Computed values

- CAl4Cl6O (R3m), at 1 GPa: rVV10 (remark: doubtful) electron band mass 1.54 m_0
- AlCrLa2O6 (No. 123): GGA-PBEsol (remark: not the ground state) electron band mass 0.63 m_0
- Sn2HfBaO6 (No. 99): OFR2 electron band mass 0.54 m_0
- ordered Ba0.5Sr0.5Pb2O3 (No. 38), same cell size and shape as BaSrSn4O6: optB88-vdW electron band mass 0.30 m_0
- GaNa3I4 (No. 139): AM05 electron band mass 0.30 m_0
- coesite (SiO2) (C2/c), +2% biaxial strain in the (100) plane, other dimensions held: GGA-PBEsol electron band mass 0.47 m_0; vs measured: SiO2 (amorphous): electron mass 0.5 m_e (film, tunnelling effective mass, thermally grown thin oxide, Fowler-Nordheim tunnelling)
- C14H14I6Sn (Cc), at 3 GPa: r²SCAN electron band mass 0.28 m_0
- ZrSnPb2O6 (No. 123): r²SCAN electron band mass 0.30 m_0
- SnPbS2 (No. 38), (001) biaxial strain, ε∥ = +2%, ε⊥ = 0: optB88-vdW (remark: doubtful: the k-points may have missed a band edge, or a crossing of bands) electron band mass 0.23 m_0
- Sn4ZnSeTe4 (R3m): r²SCAN (remark: doubtful: this method may have relaxed the cell to another structure than the given one) electron band mass 0.16 m_0
- C18H16S2 (No. 14), pressurized to 4.5 GPa: PBEsol+D3 electron band mass 2.32 m_0
- ordered Sn0.125Ge0.125Si0.75 (No. 82), biaxially strained by +1.2% in the (100) plane: r²SCAN electron band mass 0.27 m_0
- C7H5NO5 (No. 2), biaxially strained by +0.8% in the (100) plane: HSE06+D3 electron band mass 3.26 m_0
- SnTlCsF6 (No. 149): PBEsol+D3(BJ) (remark: doubtful: it relaxed to a cell whose proportions differ from the given one's by over 8%) electron band mass 2.22 m_0
- C6H8Ga2O4 (P-1): TM electron band mass 0.69 m_0
- Ge5Si2 (No. 160), pressurized to 3 GPa: LAK electron band mass 0.28 m_0
- PbCO3 (Pmmn), at 2 GPa: TASK electron band mass 1.45 m_0
- Al2InP3 (No. 12), pressurized to 1 GPa: GGA-PBEsol (remark: doubtful) electron band mass 0.21 m_0
- K2AgF3 (P-3m1): LDA electron band mass 0.64 m_0
- Xe (Fm-3m), at 8 GPa: LDA electron band mass 0.41 m_0
- Ti2SiGeO8 (Pmma): mBJ electron band mass 1.01 m_0
- 2H-NiBaO3: WC electron band mass 1.29 m_0
- IrAsTe (No. 29), uniaxial strain ε = -1.5% along [010]: r²SCAN electron band mass 0.79 m_0
- PbSrSCl2 (No. 10), same cell size and shape as SrCaSCl2: rev-vdW-DF2 electron band mass 0.51 m_0
- In2GaAl2N5 (I-4m2): r²SCAN electron band mass 0.19 m_0
- K2TlInSb2 (Cm): r²SCAN (remark: doubtful: the gap is so narrow that the bands may be inverted) electron band mass 0.17 m_0
- chlorothiazide (C7H6ClN3O4S2) (No. 1), biaxially strained by +1% in the (001) plane: r2SCAN+D3(BJ)-ATM (remark: doubtful) electron band mass 4.70 m_0
- Al2SSeTe (No. 1), P1-ordered, unlike-pair fraction 62%: GGA-PBEsol (remark: doubtful: it relaxed to a cell whose proportions differ from the given one's by over 8%) electron band mass 0.39 m_0
- BiSe2 (No. 2): LDA (remark: doubtful: the gap is so narrow that the bands may be inverted) electron band mass 0.12 m_0
- Cd3BeSSe3 (P3m1): r²SCAN electron band mass 0.14 m_0
- In2Ba3O6 (No. 139), +1.5% axial strain along [100] at fixed cross-section: r²SCAN electron band mass 0.35 m_0
- Hg4BeMgS6 (No. 8): GGA-PBEsol electron band mass 0.11 m_0